Simulation summary

We ran ωB97X-D3(BJ) on the gas-phase abstraction VOCl3 + CH3 → VOCl2 + CH3Cl and found that its first product's Hirshfeld charge on vanadium is 0.57 e, its new C–Cl bond length in the second product is 1.77 Å, its Mayer bond order of the new C-Cl bond in the second product is 0.97 and its partial atomic charge of carbon in the second product (Hirshfeld method) is -0.08 e.